DFT results

Calculations on a Hf–Ga defect pair (HfAl–GaAl) in 2H-AlN (charge 0, spin 1/2, about C1 symmetry, nucleus: N with 4 Al at 1.87 to 1.90 Å, 3.56 Å from the atom with the most spin) with HSE06 yield a nitrogen-14 hyperfine interaction tensor eigenvalue closest to zero of 23.7 MHz, a nitrogen-14 hyperfine interaction tensor eigenvalue with the middle absolute value of 23.8 MHz, a largest-magnitude principal value of the ¹⁴N hyperfine tensor of 29.1 MHz and a core-polarization correction to the ¹⁴N Fermi-contact hyperfine coupling of -1.21 MHz.